Compound	System	Method	Remark	Result
In2O3 with an amorphous structure	In atom (bonded to 5 O and 1 H; to 6 O without the defect; 2.08 Å from the defect) at interstitial H (charge -1; as H on metal; nearest metals In at 1.9 Å, In at 2.1 Å, In at 2.9 Å, In at 3.3 Å and In at 3.4 Å)	HSE06 on r2SCAN geometries	such values missed their lab check, which had only other elements; a learned potential made the glass; usually not the lowest form at this charge	quadrupole coupling C_Q of ¹¹⁵In -295 MHz
amorphous In-Zn-O with In:Zn = 1:3	In atom (bonded to 6 O at 2.10 to 2.36 Å), defect-free, quenched sample 7	HSE06 on r2SCAN geometries	such values missed their lab check, which had only other elements; a learned potential made the glass	quadrupole coupling C_Q of ¹¹⁵In -187 MHz
amorphous In-Ga-O with In:Ga = 2:1	In atom (bonded to 6 O at 2.08 to 2.42 Å), defect-free, quenched sample 8	r2SCAN	such values missed their lab check, which had only other elements; a learned potential made the glass	quadrupole coupling C_Q of ¹¹⁵In 295 MHz; field-gradient asymmetry η 0.38
amorphous InGaZnO_x (In/Ga/Zn molar ratio 3/1/1)	In atom (bonded to 6 O; 3.21 Å from the defect) at an O vacancy (charge +2; the missing O was bonded to 2 In and 1 Ga; nearest metals Ga at 1.7 Å, In at 2.1 Å, In at 2.3 Å, In at 3.2 Å and Ga at 3.3 Å)	LAK on r2SCAN geometries	such values missed their lab check, which had only other elements; a learned potential made the glass	quadrupole coupling C_Q of ¹¹⁵In -98 MHz
amorphous InGaZnO_x (In/Ga/Zn molar ratio 1/4/1)	In atom (with a share of the trapped electrons; neighbours O at 2.03, 2.13 and 2.16 Å; nearest metal Ga at 2.59 Å; 4.21 Å from the defect) at interstitial H (charge -1; as a hydroxyl; nearest metals Ga at 2.5 Å, Zn at 2.5 Å, Ga at 2.5 Å, Ga at 2.5 Å and Ga at 2.7 Å)	r2SCAN	such values missed their lab check, which had only other elements; a learned potential made the glass; metals trap two of the electrons, and in HSE06 such forms are almost never as stable as charge +1; includes a lasting rearrangement of the glass; the sign means little, as η is near 1	quadrupole coupling C_Q of ¹¹⁵In 398 MHz; field-gradient asymmetry η 0.93
amorphous In-Zn-O with In:Zn = 2:1	In atom (bonded to 5 O at 2.07 to 2.23 Å), defect-free, quenched sample 6	r2SCAN	such values missed their lab check, which had only other elements; a learned potential made the glass	quadrupole coupling C_Q of ¹¹⁵In -206 MHz; field-gradient asymmetry η 0.51
amorphous In-Ga-Zn oxide (In:Ga:Zn = 10:1:1)	In atom (bonded to 5 O and 1 H; to 6 O without the defect; 2.32 Å from the defect) at an O vacancy holding one H (charge +1; as H on metal; the missing O was bonded to 2 In and 1 Ga; nearest metals Ga at 2.0 Å, In at 2.3 Å, In at 2.7 Å, Zn at 3.7 Å and Ga at 3.8 Å)	LAK on r2SCAN geometries	such values missed their lab check, which had only other elements; a learned potential made the glass	quadrupole coupling C_Q of ¹¹⁵In 338 MHz
amorphous In-Zn-O with In:Zn = 1:2	In atom (bonded to 5 O; to 6 O without the defect; 2.65 Å from the defect) at an O vacancy holding one H (charge +1; as H on metal; the missing O was bonded to 3 In and 2 Zn; nearest metals Zn at 1.9 Å, In at 2.1 Å, In at 2.5 Å, In at 2.7 Å and Zn at 2.7 Å)	HSE06 on r2SCAN geometries	such values missed their lab check, which had only other elements; a learned potential made the glass	quadrupole coupling C_Q of ¹¹⁵In 307 MHz